Relaxed structures from a DFT study of As on Si's site next to Mg on Si's site in SiC (P63mc)

They can include metastable forms and reference structures, such as a clean host or a free molecule. Learned potentials proposed many of the starting structures, and made any amorphous part.

A periodic cell (AsC200MgSi198, charge +1, net moment 2 μB), relaxed in HSE06:
400
Lattice="15.3638 0 0 -7.6819 13.3055 0 0 0 20.1123" pbc="T T T"
C 3.072 0 1.884
C 6.145 0 1.884
C 9.218 0 1.883
C 1.548 2.668 1.863
C 4.612 2.663 1.881
C 7.679 2.663 1.881
C 10.74 2.669 1.862
C 13.825 2.66 1.903
C 0.012 5.33 1.863
C 3.076 5.325 1.881
C 6.145 5.324 1.883
C 9.215 5.324 1.882
C 12.278 5.329 1.863
C -1.537 7.984 1.884
C 1.539 7.985 1.881
C 4.61 7.983 1.883
C 7.681 7.983 1.883
C 10.752 7.985 1.882
C -3.073 10.645 1.884
C 0 10.645 1.884
C 3.073 10.642 1.881
C 6.145 10.641 1.882
C 9.218 10.642 1.882
C 4.608 13.29 1.862
C 7.681 13.291 1.863
Si 0.028 1.757 2.477
Si 3.079 1.775 2.503
Si 6.146 1.775 2.508
Si 9.212 1.775 2.505
Si 12.258 1.756 2.47
Si 1.54 4.438 2.495
Si 4.611 4.437 2.509
Si 7.68 4.436 2.51
Si 10.751 4.437 2.501
Si -1.538 4.469 2.477
Si -3.077 7.1 2.506
Si 0.003 7.102 2.503
Si 3.075 7.098 2.509
Si 6.146 7.097 2.511
Si 9.216 7.098 2.51
Si -4.61 9.758 2.509
Si -1.537 9.759 2.511
Si 1.537 9.758 2.508
Si 4.609 9.756 2.51
Si 7.682 9.756 2.51
Si -6.145 12.414 2.506
Si -3.072 12.418 2.511
Si -0.001 12.418 2.511
Si 3.07 12.413 2.505
Si 6.145 12.415 2.501
C 12.075 1.65 4.31
C 0.188 1.662 4.316
C -1.539 4.655 4.316
C 3.102 1.773 4.402
C 6.147 1.773 4.403
C 9.192 1.772 4.401
C 1.542 4.439 4.398
C 4.612 4.438 4.405
C 7.679 4.438 4.405
C 10.749 4.439 4.401
C -3.084 7.118 4.402
C 0.013 7.123 4.402
C 3.076 7.098 4.405
C 6.146 7.097 4.405
C 9.215 7.098 4.405
C -4.608 9.759 4.403
C -1.536 9.76 4.404
C 1.535 9.76 4.403
C 4.61 9.754 4.405
C 7.681 9.754 4.405
C -6.133 12.399 4.402
C -3.071 12.418 4.404
C -0.002 12.418 4.405
C 3.058 12.398 4.401
C 6.145 12.412 4.401
Si 6.146 0 5.027
Si 1.568 2.666 5.003
Si 4.624 2.669 5.028
Si 7.67 2.669 5.031
Si 10.717 2.674 5.038
Mg 13.809 2.651 4.987
Si 0.019 5.348 5.003
Si 3.082 5.328 5.024
Si 6.147 5.327 5.027
Si 9.211 5.327 5.027
Si 12.267 5.342 5.034
Si -1.538 7.99 5.024
Si 1.55 7.993 5.028
Si 4.613 7.983 5.027
Si 7.679 7.982 5.027
Si 10.742 7.99 5.031
Si -3.073 10.645 5.026
Si -0.001 10.646 5.027
Si 3.073 10.631 5.031
Si 6.146 10.636 5.027
Si 9.217 10.631 5.031
Si -4.605 13.301 5.024
Si 1.531 13.303 5.028
Si 4.601 13.267 5.038
Si 7.687 13.275 5.034
C 3.075 0 6.912
C 6.146 0.001 6.913
C 9.219 0.001 6.913
C 12.292 0 6.919
C 15.362 -0.001 6.92
C 1.561 2.647 6.906
C 4.612 2.661 6.914
C 7.681 2.663 6.915
C 10.755 2.662 6.919
C 3.073 5.323 6.914
C 6.145 5.323 6.914
C 9.217 5.323 6.914
C 12.289 5.322 6.92
C 0 5.352 6.906
C -1.536 7.986 6.912
C 1.538 7.987 6.914
C 4.609 7.984 6.914
C 7.681 7.983 6.914
C 10.752 7.984 6.916
C -3.072 10.645 6.912
C 0 10.645 6.913
C 3.073 10.644 6.915
C 6.145 10.644 6.915
C 9.218 10.643 6.916
C 13.797 2.644 7.059
Si 4.613 0.885 7.545
Si 7.682 0.887 7.544
Si 10.753 0.886 7.548
Si 6.149 3.551 7.548
Si 9.215 3.55 7.549
Si 4.615 6.213 7.546
Si 7.681 6.211 7.545
Si 10.749 6.212 7.549
Si -3.076 8.874 7.544
Si 0 8.875 7.545
Si 3.077 8.873 7.548
Si 6.146 8.87 7.545
Si 9.216 8.869 7.548
Si -4.608 11.528 7.544
Si -1.536 11.532 7.543
Si 1.536 11.532 7.544
Si 4.609 11.528 7.549
Si 7.681 11.525 7.55
Si 1.54 0.86 7.552
Si 13.824 0.875 7.578
As -0.015 3.54 7.567
Si 3.098 3.557 7.554
Si 12.278 3.552 7.578
Si -1.558 6.227 7.552
Si 1.556 6.227 7.554
C 1.534 0.887 9.439
C 4.609 0.887 9.435
C 7.682 0.887 9.435
C 10.756 0.888 9.439
C 3.075 3.549 9.439
C 6.145 3.549 9.437
C 9.215 3.549 9.438
C -1.538 6.208 9.439
C 1.538 6.211 9.438
C 4.609 6.21 9.436
C 7.681 6.21 9.436
C 10.752 6.212 9.439
C -3.073 8.871 9.434
C 0 8.871 9.435
C 3.073 8.87 9.437
C 6.145 8.87 9.436
C 9.218 8.87 9.437
C -4.61 11.531 9.434
C -1.537 11.532 9.434
C 1.536 11.532 9.435
C 4.608 11.529 9.438
C 7.683 11.529 9.439
C 13.827 0.868 9.465
C 0.014 3.557 9.497
C 12.274 3.559 9.465
Si 6.147 -0.001 10.058
Si 9.218 0 10.059
Si 13.804 2.648 10.073
Si 1.561 2.65 10.084
Si 4.615 2.659 10.061
Si 7.681 2.66 10.06
Si 10.745 2.662 10.071
Si 0.002 5.349 10.084
Si 3.077 5.325 10.064
Si 6.147 5.323 10.06
Si 9.216 5.323 10.061
Si 12.283 5.327 10.074
Si -4.611 7.985 10.06
Si -1.538 7.989 10.061
Si 1.537 7.99 10.061
Si 4.61 7.984 10.06
Si 7.681 7.983 10.059
Si -6.145 10.643 10.06
Si -3.072 10.645 10.058
Si 0 10.647 10.058
Si 3.071 10.645 10.06
Si 6.145 10.642 10.061
Si -4.606 13.302 10.061
Si 4.604 13.298 10.071
Si 7.681 13.297 10.074
C 3.073 0 11.944
C 6.145 0 11.942
C 9.217 0 11.944
C 4.609 2.661 11.944
C 7.681 2.661 11.943
C 3.073 5.323 11.945
C 6.145 5.323 11.943
C 9.218 5.323 11.944
C -4.609 7.984 11.943
C -1.537 7.985 11.944
C 1.536 7.984 11.944
C 4.609 7.984 11.943
C 7.681 7.984 11.942
C -6.145 10.644 11.944
C -3.073 10.645 11.942
C -0.001 10.645 11.942
C 3.072 10.644 11.943
C 6.145 10.644 11.944
C -1.536 2.662 11.951
C 1.539 2.66 11.954
C 10.751 2.66 11.952
C -3.074 5.327 11.953
C 0 5.326 11.954
C -7.679 13.303 11.953
C 4.605 13.303 11.952
Si 0 1.771 12.579
Si 3.077 1.771 12.579
Si 6.146 1.773 12.573
Si 9.215 1.772 12.576
Si 12.287 1.772 12.578
Si -1.54 4.437 12.579
Si 1.539 4.437 12.579
Si 4.611 4.435 12.574
Si 7.681 4.435 12.572
Si 10.752 4.436 12.576
Si -3.074 7.1 12.577
Si -0.001 7.103 12.579
Si 3.073 7.098 12.574
Si 6.146 7.097 12.572
Si 9.218 7.097 12.572
Si -4.609 9.758 12.573
Si -1.537 9.759 12.573
Si 1.536 9.759 12.573
Si 4.608 9.758 12.573
Si 7.682 9.757 12.572
Si -6.143 12.416 12.577
Si -3.072 12.418 12.573
Si -0.001 12.418 12.572
Si 3.069 12.417 12.576
Si 6.144 12.417 12.576
C 0 1.774 14.466
C 3.074 1.773 14.466
C 6.145 1.773 14.462
C 9.216 1.773 14.465
C 12.29 1.774 14.466
C -1.537 4.436 14.466
C 1.536 4.436 14.465
C 4.609 4.435 14.462
C 7.681 4.435 14.462
C 10.754 4.436 14.465
C -3.073 7.098 14.465
C -0.001 7.098 14.466
C 3.072 7.097 14.462
C 6.145 7.097 14.462
C 9.218 7.097 14.462
C -4.609 9.758 14.462
C -1.537 9.758 14.463
C 1.535 9.758 14.462
C 4.608 9.757 14.462
C 7.682 9.757 14.462
C -6.144 12.418 14.465
C -3.073 12.418 14.463
C -0.001 12.418 14.462
C 3.071 12.418 14.465
C 6.145 12.418 14.465
Si 6.145 0 15.084
Si 9.216 -0.001 15.085
Si 12.29 -0.001 15.084
Si -1.537 2.661 15.085
Si 1.537 2.661 15.085
Si 4.61 2.661 15.084
Si 7.68 2.661 15.083
Si 10.753 2.661 15.084
Si -3.074 5.324 15.085
Si 0 5.323 15.085
Si 3.074 5.323 15.083
Si 6.146 5.323 15.083
Si 9.217 5.323 15.082
Si -4.61 7.985 15.084
Si -1.537 7.986 15.086
Si 1.536 7.985 15.084
Si 4.609 7.984 15.083
Si 7.682 7.984 15.083
Si -6.145 10.644 15.084
Si -3.073 10.645 15.084
Si -0.001 10.645 15.084
Si 3.072 10.644 15.083
Si 6.145 10.643 15.082
Si -7.682 13.304 15.085
Si -4.608 13.304 15.086
C 0 -0.001 16.969
C 3.074 0 16.97
C 6.145 0 16.969
C 9.217 -0.001 16.969
C 12.29 -0.001 16.969
C -1.537 2.661 16.968
C 1.537 2.662 16.969
C 4.61 2.661 16.968
C 7.68 2.661 16.968
C 10.753 2.662 16.969
C -3.074 5.323 16.969
C 0 5.323 16.969
C 3.074 5.323 16.967
C 6.145 5.323 16.968
C 9.216 5.323 16.966
C -4.61 7.985 16.968
C -1.537 7.985 16.97
C 1.536 7.985 16.968
C 4.609 7.983 16.968
C 7.681 7.983 16.968
C -6.145 10.644 16.968
C -3.073 10.645 16.97
C -0.001 10.645 16.969
C 3.071 10.644 16.968
C 6.145 10.643 16.966
Si 1.537 0.886 17.594
Si 4.609 0.887 17.597
Si 7.681 0.887 17.597
Si 10.753 0.886 17.594
Si 13.827 0.887 17.593
Si -0.001 3.548 17.594
Si 3.075 3.55 17.593
Si 6.145 3.549 17.596
Si 12.291 3.548 17.593
Si 9.215 3.55 17.592
Si -1.537 6.211 17.594
Si 1.538 6.211 17.593
Si 4.61 6.21 17.595
Si 7.681 6.21 17.595
Si 10.752 6.211 17.593
Si -3.074 8.871 17.597
Si 0 8.871 17.597
Si 3.073 8.87 17.596
Si 6.145 8.87 17.596
Si 9.217 8.87 17.596
Si -4.609 11.531 17.597
Si -1.537 11.532 17.597
Si 1.536 11.531 17.597
Si 4.609 11.528 17.592
Si 7.681 11.529 17.593
C 1.537 0.887 19.485
C 4.609 0.888 19.489
C 7.681 0.888 19.489
C 10.753 0.887 19.485
C 13.827 0.887 19.486
C -0.001 3.548 19.487
C 6.145 3.55 19.487
C 12.29 3.548 19.486
C 3.077 3.551 19.482
C 9.213 3.552 19.482
C -1.537 6.21 19.485
C 1.541 6.212 19.482
C 4.61 6.21 19.488
C 7.68 6.21 19.488
C 10.75 6.212 19.482
C -3.074 8.871 19.489
C 0 8.871 19.489
C 3.073 8.87 19.487
C 6.145 8.869 19.488
C 9.217 8.87 19.488
C -4.61 11.531 19.489
C -1.537 11.532 19.49
C 1.536 11.531 19.489
C 4.609 11.526 19.482
C 7.681 11.526 19.482
Si 3.073 0 20.107
Si 6.145 0 20.109
Si 9.217 0 20.107
Si 1.542 2.664 20.094
Si 4.61 2.662 20.105
Si 7.68 2.662 20.105
Si 10.747 2.665 20.093
Si 13.826 2.661 20.104
Si 0.005 5.326 20.094
Si 3.075 5.324 20.104
Si 6.145 5.323 20.107
Si 9.215 5.324 20.105
Si 12.285 5.326 20.094
Si -4.611 7.984 20.106
Si -1.537 7.984 20.107
Si 1.538 7.984 20.105
Si 4.61 7.983 20.107
Si 7.681 7.983 20.108
Si -6.146 10.643 20.106
Si -3.073 10.645 20.109
Si 0 10.645 20.109
Si 3.073 10.643 20.106
Si 6.145 10.642 20.105
Si 4.608 13.298 20.093
Si 7.682 13.299 20.094

A periodic cell (AsC200MgSi198, net moment 1 μB), relaxed in HSE06:
400
Lattice="15.3638 0 0 -7.6819 13.3055 0 0 0 20.1123" pbc="T T T"
Si 0 0.001 -0.001
Si 3.073 0.001 -0.002
Si 6.146 0.001 -0.002
Si 9.22 0.001 -0.002
Si 12.291 0.001 -0.002
Si -1.537 2.662 0
Si 1.536 2.662 -0.002
Si 4.61 2.662 -0.002
Si 7.683 2.662 -0.001
Si 10.755 2.662 -0.001
Si -3.073 5.322 -0.001
Si -0.001 5.323 -0.002
Si 9.219 5.322 -0.001
Si -4.609 7.982 0
Si -1.536 7.982 -0.002
Si 7.682 7.983 -0.002
Si -6.145 10.645 -0.001
Si -3.073 10.644 -0.001
C 0 0 1.884
C 3.073 0 1.883
C 6.146 0 1.884
C 9.219 0.001 1.883
C 12.29 0.001 1.883
C -1.537 2.662 1.884
C 1.536 2.663 1.883
C 4.609 2.662 1.884
C 7.683 2.662 1.885
C 10.755 2.662 1.885
C -3.073 5.322 1.885
C -0.001 5.324 1.883
C 3.073 5.325 1.881
C 6.146 5.323 1.883
C 9.218 5.322 1.885
C -4.609 7.982 1.885
C -1.536 7.983 1.883
C 1.537 7.984 1.883
C 4.609 7.984 1.883
C 7.682 7.983 1.884
C -6.146 10.645 1.885
C -3.072 10.644 1.884
C 0.001 10.644 1.882
C 3.073 10.645 1.883
C 6.145 10.644 1.882
Si -0.001 1.776 2.511
Si 3.072 1.774 2.511
Si 6.146 1.775 2.51
Si 9.219 1.774 2.513
Si 12.291 1.775 2.513
Si -1.536 4.436 2.513
Si 1.536 4.438 2.509
Si 4.608 4.438 2.508
Si 7.682 4.436 2.512
Si 10.755 4.435 2.513
Si -3.072 7.096 2.513
Si 0.001 7.097 2.512
Si 3.073 7.097 2.511
Si 6.145 7.097 2.51
Si 9.218 7.096 2.512
Si -4.609 9.757 2.511
Si -1.534 9.757 2.509
Si 1.537 9.757 2.511
Si 4.608 9.758 2.51
Si 7.68 9.757 2.509
Si -6.145 12.42 2.512
Si -3.074 12.419 2.511
Si 0.002 12.418 2.508
Si 3.073 12.419 2.511
Si 6.144 12.419 2.509
C -0.001 1.776 4.4
C 3.072 1.775 4.401
C 6.145 1.775 4.4
C 9.218 1.774 4.405
C 12.291 1.775 4.405
C -1.536 4.436 4.405
C 1.536 4.441 4.397
C 4.608 4.441 4.397
C 7.681 4.436 4.405
C 10.755 4.435 4.406
C -3.072 7.096 4.405
C 0.001 7.097 4.403
C 3.073 7.099 4.403
C 6.144 7.097 4.402
C 9.218 7.096 4.405
C -4.609 9.756 4.403
C -1.532 9.755 4.398
C 1.537 9.757 4.403
C 4.607 9.757 4.402
C 7.678 9.756 4.399
C -6.145 12.419 4.405
C -3.074 12.419 4.402
C 0.004 12.416 4.398
C 3.073 12.418 4.403
C 6.142 12.417 4.398
Si 3.073 0.002 5.031
Si 9.219 -0.001 5.023
Si 12.29 0 5.023
Si 15.359 0.001 5.016
Si -1.535 2.662 5.027
Si 1.536 2.669 5.018
Si 4.607 2.668 5.011
Si 7.681 2.661 5.024
Si 10.755 2.661 5.026
Si -3.072 5.322 5.026
Si 0.001 5.324 5.024
Si 3.071 5.325 5.022
Si 6.144 5.323 5.022
Si 9.218 5.321 5.025
Si -4.607 7.983 5.023
Si -1.534 7.983 5.024
Si 1.536 7.984 5.024
Si 4.608 7.984 5.023
Si 7.679 7.982 5.019
Si -3.067 10.642 5.016
Si 0.001 10.643 5.022
Si 3.072 10.645 5.024
Si 6.142 10.645 5.019
Si 9.215 10.643 5.015
Si -1.532 13.302 5.011
C 3.068 0 6.929
C 12.288 0 6.909
C -1.536 2.662 6.913
C 1.536 2.677 6.891
C 4.608 2.676 6.891
C 7.68 2.661 6.912
C 10.754 2.661 6.913
C -3.073 5.322 6.913
C 0 5.326 6.909
C 3.072 5.327 6.909
C 6.144 5.325 6.908
C 9.217 5.321 6.912
C -4.608 7.981 6.912
C -1.534 7.982 6.909
C 1.537 7.985 6.911
C 4.608 7.985 6.911
C 7.678 7.98 6.908
C -3.062 10.637 6.893
C 0.002 10.643 6.91
C 3.072 10.644 6.911
C 6.141 10.644 6.908
C 9.209 10.638 6.9
C -1.526 13.299 6.892
C 1.537 13.304 6.909
C 7.672 13.304 6.891
Si 1.509 0.912 7.544
Si 4.628 0.902 7.494
Si 7.683 0.885 7.536
Si 10.753 0.886 7.539
Si 13.825 0.887 7.541
Si 9.217 3.546 7.541
Si 12.292 3.547 7.542
Si 0.001 3.554 7.544
Si 3.068 3.551 7.533
Si 6.143 3.551 7.535
Si -1.535 6.209 7.541
Si 1.535 6.211 7.54
Si 4.607 6.211 7.539
Si 7.679 6.206 7.536
Si 10.755 6.205 7.539
Si -3.067 8.868 7.542
Si 0.001 8.869 7.54
Si 3.071 8.871 7.54
Si 6.143 8.87 7.537
Si 9.215 8.862 7.516
Si -4.603 11.506 7.522
Si -1.536 11.529 7.532
Si 1.536 11.531 7.539
Si 4.606 11.534 7.537
Si 7.678 11.539 7.509
C 4.839 1.024 9.34
C 7.7 0.886 9.43
C 10.747 0.887 9.432
C 13.793 0.885 9.433
C 1.38 0.995 9.357
C 9.216 3.546 9.433
C 12.285 3.548 9.433
C -0.017 3.584 9.435
C 3.065 3.556 9.428
C 6.156 3.568 9.43
C -1.538 6.208 9.433
C 1.534 6.215 9.433
C 4.607 6.213 9.433
C 7.68 6.202 9.43
C 10.751 6.201 9.432
C -3.051 8.837 9.437
C 9.2 8.814 9.426
C 0.002 8.868 9.433
C 3.072 8.871 9.433
C 6.143 8.87 9.433
C -4.573 11.361 9.352
C -1.539 11.523 9.429
C 1.536 11.528 9.433
C 4.606 11.532 9.431
C 7.662 11.546 9.418
Si -0.005 0.048 10.049
Mg 3.057 0.015 10.046
Si 1.509 2.669 10.044
As -6.129 10.632 10.047
Si 12.279 0.001 10.058
Si -1.537 2.666 10.052
Si 4.606 2.708 10.072
Si 7.681 2.661 10.057
Si 10.753 2.66 10.055
Si -3.07 5.318 10.054
Si -0.006 5.333 10.057
Si 3.067 5.326 10.055
Si 6.141 5.332 10.059
Si 9.217 5.316 10.056
Si -4.587 7.961 10.059
Si -1.526 7.969 10.058
Si 1.537 7.984 10.056
Si 4.603 7.983 10.056
Si 7.655 7.958 10.063
Si -3.062 10.608 10.054
Si 0.001 10.638 10.056
Si 3.07 10.642 10.055
Si 6.127 10.639 10.059
Si -1.503 13.283 10.075
Si 1.544 13.299 10.06
C 0.004 0.001 11.941
C -1.536 2.661 11.94
C 1.537 2.664 11.942
C 7.68 2.66 11.942
C 10.754 2.66 11.941
C -3.073 5.321 11.941
C 0 5.326 11.944
C 3.072 5.324 11.942
C 6.144 5.325 11.944
C 9.217 5.321 11.941
C -4.609 7.981 11.943
C -1.532 7.981 11.945
C 1.537 7.984 11.942
C 4.609 7.985 11.942
C 7.68 7.982 11.944
C -3.07 10.642 11.945
C 0.001 10.644 11.942
C 3.073 10.645 11.942
C 6.147 10.646 11.941
C 1.538 13.303 11.944
C 4.608 13.304 11.943
C 4.607 2.666 11.95
C -6.141 10.645 11.975
C -1.534 13.301 11.952
C 3.088 0.007 12.117
Si 0.006 1.778 12.571
Si 3.07 1.764 12.596
Si 6.142 1.773 12.574
Si 9.218 1.773 12.571
Si 12.293 1.775 12.57
Si -1.534 4.434 12.57
Si 1.535 4.431 12.571
Si 4.606 4.437 12.577
Si 7.68 4.434 12.572
Si 10.755 4.433 12.57
Si -3.067 7.093 12.573
Si 0.002 7.095 12.575
Si 3.071 7.096 12.572
Si 6.141 7.095 12.576
Si 9.219 7.093 12.573
Si -4.586 9.75 12.586
Si 7.668 9.75 12.584
Si -1.535 9.756 12.574
Si 1.537 9.757 12.572
Si 4.607 9.758 12.573
Si -3.083 12.424 12.6
Si 0.001 12.417 12.578
Si 3.074 12.418 12.574
Si 6.151 12.425 12.571
Si -6.125 12.455 12.6
C 0.002 1.774 14.466
C 3.073 1.797 14.492
C 6.143 1.773 14.467
C 9.218 1.774 14.463
C 12.292 1.775 14.462
C -1.536 4.435 14.462
C 1.536 4.439 14.465
C 4.611 4.44 14.467
C 7.682 4.435 14.463
C 10.755 4.435 14.462
C -3.072 7.096 14.464
C 0.001 7.097 14.466
C 3.073 7.098 14.463
C 6.146 7.097 14.465
C 9.219 7.096 14.463
C -4.608 9.759 14.471
C -1.534 9.754 14.466
C 1.538 9.757 14.463
C 4.61 9.758 14.463
C 7.682 9.756 14.466
C -6.16 12.409 14.489
C -3.052 12.406 14.494
C 0.005 12.418 14.467
C 3.074 12.418 14.465
C 6.144 12.419 14.463
Si 3.077 0.003 15.076
Si 9.22 0 15.086
Si 12.291 0.001 15.084
Si 15.361 0 15.094
Si -1.534 2.661 15.084
Si 1.537 2.667 15.094
Si 4.608 2.666 15.095
Si 7.68 2.66 15.085
Si 10.755 2.661 15.083
Si -3.072 5.321 15.084
Si 0.001 5.323 15.084
Si 3.072 5.323 15.085
Si 6.146 5.322 15.086
Si 9.219 5.32 15.084
Si -4.608 7.982 15.088
Si -1.534 7.982 15.086
Si 1.537 7.984 15.085
Si 4.609 7.984 15.085
Si 7.682 7.981 15.087
Si -6.147 10.645 15.097
Si -3.065 10.644 15.098
Si 0.001 10.644 15.086
Si 3.073 10.645 15.085
Si 6.144 10.647 15.086
Si -1.532 13.303 15.096
C -0.003 0.002 16.977
C 3.074 0.001 16.971
C 6.15 0.002 16.979
C 9.22 0.001 16.971
C 12.292 0.001 16.97
C -1.537 2.662 16.971
C 1.533 2.664 16.979
C 4.613 2.664 16.979
C 7.683 2.662 16.971
C 10.755 2.662 16.969
C -3.073 5.322 16.97
C -0.001 5.323 16.971
C 3.073 5.323 16.971
C 6.147 5.323 16.971
C 9.219 5.322 16.97
C -4.609 7.982 16.972
C -1.536 7.983 16.971
C 1.537 7.984 16.97
C 4.61 7.984 16.97
C 7.683 7.983 16.971
C -6.145 10.641 16.978
C -3.072 10.64 16.98
C 0.001 10.644 16.972
C 3.074 10.645 16.97
C 6.146 10.645 16.97
Si 1.538 0.888 17.6
Si 4.609 0.887 17.6
Si 7.684 0.889 17.602
Si 10.756 0.888 17.598
Si 13.827 0.889 17.601
Si -0.001 3.549 17.602
Si 3.073 3.549 17.601
Si 6.148 3.549 17.602
Si 9.219 3.548 17.598
Si 12.291 3.548 17.598
Si -1.536 6.209 17.599
Si 1.536 6.209 17.598
Si 4.61 6.209 17.598
Si 7.683 6.209 17.599
Si 10.755 6.208 17.599
Si -3.072 8.868 17.603
Si 0 8.87 17.599
Si 3.073 8.871 17.598
Si 6.146 8.871 17.598
Si 9.22 8.869 17.603
Si -4.608 11.533 17.601
Si -1.535 11.532 17.602
Si 1.537 11.532 17.598
Si 4.609 11.533 17.598
Si 7.683 11.533 17.601
C 1.537 0.888 19.492
C 4.61 0.888 19.492
C 7.684 0.889 19.493
C 10.755 0.888 19.489
C 13.827 0.888 19.492
C -0.002 3.549 19.492
C 3.073 3.549 19.491
C 6.148 3.549 19.493
C 9.219 3.549 19.49
C 12.291 3.549 19.49
C -1.537 6.209 19.49
C 1.536 6.21 19.489
C 4.61 6.21 19.489
C 7.683 6.21 19.49
C 10.755 6.209 19.49
C -3.073 8.869 19.493
C 0 8.87 19.49
C 3.073 8.871 19.489
C 6.146 8.87 19.489
C 9.219 8.869 19.493
C -4.609 11.532 19.492
C -1.536 11.531 19.492
C 1.537 11.532 19.489
C 4.609 11.532 19.489
C 7.682 11.532 19.492
Si 3.073 5.323 20.109
Si 6.146 5.323 20.11
Si 1.536 7.983 20.11
Si 4.609 7.984 20.109
Si 0.001 10.644 20.109
Si 3.073 10.645 20.11
Si 6.145 10.645 20.109
